Computed values

[DFT (PBEsol)] Nb2VCN2 in I4/mmm: minimum optical phonon frequency ω_min at the Γ point (imaginary modes negative) = 125.0 1/cm